{"compound": "Sc4RhPd2Ga", "space_group": "No. 166", "method": "r2SCAN+SOC", "density of states N(E) averaged over approximately E_F ± 0.4 eV [states/eV per atom]": 0.552}
{"compound": "YRuSi", "space_group": "P4/nmm", "system": "neutral Y-on-Ru antisite, 24-atom cell", "method": "vdW-DF-cx", "density of states N(E) averaged over approximately E_F ± 0.4 eV [states/eV per atom]": 0.702}
{"compound": "Cu2In3Ga", "space_group": "P-4m2", "method": "r²SCAN", "density of states N(E) averaged over approximately E_F ± 0.4 eV [states/eV per atom]": 0.301}
{"compound": "MgCdHf2Pt3", "space_group": "No. 6", "method": "GGA-PBEsol", "remark": "doubtful: it relaxed to a cell whose proportions differ from the given one's by over 8%", "density of states N(E) averaged over approximately E_F ± 0.4 eV [states/eV per atom]": 0.430, "mixing energy relative to Mg2Hf2Pt3 and Cd2Hf2Pt3 in the R3m structure [meV per atom]": -2.620}
{"compound": "TaCo3Al2", "space_group": "P4/mmm", "method": "TM", "remark": "doubtful: the average over energy may be far from the value at the Fermi level itself, and can even change the other way", "density of states N(E) averaged over approximately E_F ± 0.4 eV [states/eV per atom]": 0.542}
{"compound": "A15 Mo3Si", "space_group": "Pm-3n", "system": "Cu substituting for Mo, 1 in 24", "method": "HSE", "density of states N(E) averaged over approximately E_F ± 0.4 eV [states/eV per atom]": 0.385}
{"compound": "NiAu2Zn", "space_group": "P4/mmm", "method": "r2SCAN+rVV10", "remark": "doubtful", "density of states N(E) averaged over approximately E_F ± 0.4 eV [states/eV per atom]": 0.416}
{"compound": "Nb2Cr", "space_group": "I4/mmm", "system": "neutral O interstitial, 27-atom cell", "method": "r²SCAN", "density of states N(E) averaged over approximately E_F ± 0.4 eV [states/eV per atom]": 0.929}
{"compound": "TaS2", "space_group": "No. 166", "system": "Pb incorporated on the Ta sublattice (PbTa), 1 in 8", "method": "r2SCAN+D3(BJ)", "density of states N(E) averaged over approximately E_F ± 0.4 eV [states/eV per atom]": 0.441}
{"compound": "A15 V3Co", "system": "W incorporated on the Co sublattice (W_Co), 1 in 8", "method": "r²SCAN", "density of states N(E) averaged over approximately E_F ± 0.4 eV [states/eV per atom]": 0.875}
{"compound": "Cd3SnPb2As3Sb3", "space_group": "Cm", "method": "vdW-DF3-opt1", "density of states N(E) averaged over approximately E_F ± 0.4 eV [states/eV per atom]": 0.184}
{"compound": "Y3Al2S6", "space_group": "No. 12", "method": "LAK", "density of states N(E) averaged over approximately E_F ± 0.4 eV [states/eV per atom]": 0.473}